Calculated properties

| Crystal | Case | Theory | Remark | Result |
|---|---|---|---|---|
| adsorbate-free m-ZrO2(-111) | etch step *Zr + *OH + HBr(g) → *Zr-Br + H2O(g) (HBr turning OH into H2O; once the site has reacted with 1 HBr), surface unit cell of 1.33 nm² | r2SCAN+rVV10 | not checked against measurements; other bonds change too | reaction energy (from the separated reactants to the separated products, at the best site found) -0.38 eV |
| *CHCHCHCCH decomposition to *CHCHCCH + *CH over the Ni/Si-terminated (010) facet of NiSi (lattice constants b < a < c) | - | rev-vdW-DF2 | not checked against measurements | reaction energy (each species adsorbed separately) -0.25 eV |
| W (110), bare | reaction Mo(NtBu)2(NMe2)2 → Mo(NtBu)2(NMe2)* + NMe2* (Mo(NtBu)2(NMe2)2 = bis(tert-butylimido)bis(dimethylamido)molybdenum), 1.48 nm² surface unit cell | rev-vdW-DF2//r2SCAN+rVV10 | not checked against measurements | reaction energy (from the separated reactants to the adsorbed products) -5.34 eV |
| monoclinic HfO2(-111) with hydroxyl coverages of 2.3 OH/nm² (terminal) and 2.3 OH/nm² (bridging) | reaction O-Hf(C5H5)(NMe2)2* + O → O-Hf(C5H5)(NMe2)(NMeCH2)* + OH (hydrogen abstraction by a radical; following O-H* + HfCp(NMe2)3 → O-Hf(C5H5)(NMe2)2* + HNMe2; the grafted Hf is bonded to two O of the surface), surface cell area 1.31 nm² | r2SCAN+rVV10 | not checked against measurements | reaction energy (from the separated reactants to the separated products) -0.95 eV |
| the reaction CH3I* → CH3* + I* on Ni-terminated δ-Ni2Si(100) (axes b < a < c) | - | RPBE//rev-vdW-DF2 | not checked against measurements | reaction energy (each species adsorbed separately) -1.08 eV |
| bond cleavage in MoO(NH2)Cl2* yielding MoO(NH2)Cl* and Cl* on the Mo/N-terminated (001) facet of β-phase Mo2N | - | rev-vdW-DF2 | this method puts whole depositions too far uphill | reaction energy (each species adsorbed separately) 0.27 eV |
| otherwise H-covered Si(110) | reaction SnH3* → SnH* + H2(g) (elimination from an adsorbed fragment; the group's H leaves with one of its own H atoms) at two bonded surface atoms (Ge-SnH3 and Ge-H), 1.25 nm² cell | HSE06-D3(BJ)//r2SCAN+rVV10 | not checked against measurements; the surface rearranged as it relaxed | reaction energy (to the separated products) 0.56 eV; reaction energy (to the adsorbed products, before desorption) 0.50 eV; desorption energy of the gaseous product 0.07 eV |
| the reaction BOCH(CH2N(CH3)2)(CH3)* → dmap* + B* on Cu(111) | dmap: 1-dimethylamino-2-propoxide | r2SCAN+rVV10//rev-vdW-DF2 | not checked against measurements | reaction energy (each species adsorbed separately) 1.74 eV |